[LAK on r2SCAN geometries] 3C-SiC (F-43m) containing 1.5×10²¹ cm⁻³ of substitutional P_C (3.12% of the C sublattice), periodic array of neutral dopants, at the undoped r2SCAN lattice, no spin-orbit coupling (remark: the same calculation in HSE06 missed its lab check): electron optical mass (pristine host, rigid-band model, same carrier concentration) = 0.379 m₀, ħω_p (unscreened, undoped host in the RBA, equal electron density) = 2.34 eV
[HSE06 on r2SCAN+rVV10 geometries] 2H-WS₂ (P63/mmc) doped on the S site to Br/(Br + S) = 6.25% (2.3×10²¹ cm⁻³), bulk layered crystal, periodic array of neutral dopants, at the undoped r2SCAN+rVV10 lattice, no spin-orbit coupling (remark: this method missed its lab check; the sampled k-points may miss some valleys): electron effective mass from the plasma frequency (undoped host in jellium, same n) = 0.582 m₀, unscreened plasma energy ħω_p of the undoped host at the same electron density in jellium = 2.33 eV
[TASK on r2SCAN geometries] SiGe (F-43m) with P on 3.7% of the Ge sites (8.7×10²⁰ cm⁻³), ordered alloy, periodic array of neutral dopants, at the undoped r2SCAN lattice, no spin-orbit coupling (remark: the same calculation in HSE06 missed its lab check): electron optical mass (pristine host, rigid-band model, same carrier concentration) = 0.362 m₀, ħω_p (unscreened, undoped host in the RBA, equal electron density) = 1.82 eV
[HSE06 on r2SCAN geometries] F-43m phase of SiGe with Sb-for-Si substitution at 6.25% of the Si positions (doping level 1.5×10²¹ cm⁻³), ordered alloy, periodic array of neutral dopants, at the undoped r2SCAN lattice, no spin-orbit coupling (remark: this method missed its lab check; the sampled k-points may miss some valleys): electron effective mass from the plasma frequency (undoped host in jellium, same n) = 0.374 m₀, unscreened plasma energy ħω_p of the undoped host at the same electron density in jellium = 2.32 eV